Computed values

## Sc6Mg2N (Fm-3m), (110) slab, terminated by 2 Sc over Sc2Mg2N
DFT (r2SCAN) results
shift of the outer Sc atoms toward the vacuum, relative to the slab midplane: -0.05 Å

## ZrPtZn5 (P4/mmm), (100) surface, ending in half a plane of Zn over ZrPtZn2
DFT (r2SCAN) results
shift of the outer Zn atoms toward the vacuum, relative to the slab midplane: -0.31 Å

## Cs3HgBr5 (Pnma), (011) slab, terminated by Br over Br and Cs, from the bulk band edges
r²SCAN+rVV10 results
valence band maximum below the vacuum level: 6.51 eV

## CsHoCdTe3 (Cmcm), Cd-on-Cs antisite defect
r²SCAN+rVV10 with HSE06 band edges results
number of unpaired spins in charge state +1: 0.00
number of unpaired spins in charge state 0: 1
number of unpaired spins in charge state -1: 0.00

## defect chalcopyrite ZnGa2Te4 (I-4), Li on Zn's site, in the growth that favours it most
r²SCAN+rVV10 with HSE06 band edges results
formation energy (charge 0, Fermi level at VBM): 0.82 eV
formation energy (charge -1, Fermi level at VBM): 0.87 eV

## Zr3GeO8 (I-42m), (001) surface, ending in 2 O over 2 Zr, from the bulk band edges
hybrid DFT (HSE06) results
electron affinity χ: 3.05 eV

## GdOBr (P4/nmm), (001) surface, ending in Br over Gd
r²SCAN+rVV10 results
E_surf: 0.16 J m⁻²

## La3BeAlS7 (P6_3), F dopant on a S site, 6c site (0.11, 0.59, 0.28), most favorable growth conditions for this defect
r²SCAN with HSE06 band edges results
remark: further charges may be stable
defect formation energy E^f for a mid-gap Fermi level: 0.14 eV

## B2 PdCu (Pm-3m), Cu and Pd on each other's sites, charge: 0
DFT (r2SCAN) results
total energy change on exchanging the positions of two nearby atoms: 0.55 eV

## LaB2O4Cl (P-1), (011) slab, terminated by O over BO, from the bulk band edges
hybrid DFT (HSE06) results
electron affinity χ: 1.36 eV

## FeTa3S6 (P6_322)
DFT (r2SCAN) results
magnetization M: 0.00 μ_B/atom

## ZnF2 (Pbcn), (010) surface, ending in 2 F over Zn
DFT (r2SCAN) results
E_surf: 0.65 J m⁻²